{"compound": "Pt2Ga2Sn", "space_group": "P63/mmc", "method": "r2SCAN", "energy of formation [eV/atom]": -0.64}
{"compound": "ZrGeTe", "space_group": "Cmcm", "method": "PBE", "energy of formation [eV/atom]": -0.79}
{"compound": "ThS", "space_group": "Fm-3m", "system": "(100) surface", "method": "r²SCAN+rVV10", "surface energy [J/m2]": 1.17}
{"compound": "Li4NaH5", "space_group": "I4/m", "method": "r2SCAN", "volume [Å³/atom]": 9.3}
{"compound": "Er3Pt2", "space_group": "P-3m1", "system": "(10-10) surface", "method": "r2SCAN", "work function [eV]": 2.94}
{"compound": "CuLi4Cl5", "space_group": "I4/m", "system": "hydrogen interstitial", "method": "the study of a defect in HSE06 (on r²SCAN+rVV10's structures)", "defect's donor level by HSE06, below the conduction-band bottom [eV]": 3.05, "defect's acceptor level by HSE06, above the valence-band top [eV]": 1.21, "defect's deepest level by HSE06, from the nearer band edge [eV]": 1.21}
{"compound": "SiO2: α-quartz with 2 O removed, structure 0e43fa", "method": "PBEsol", "energy from the start [eV]": -0.02}
{"compound": "AcPtInSn2", "space_group": "P4/nmm", "method": "r2SCAN", "volume [Å³/atom]": 26.3}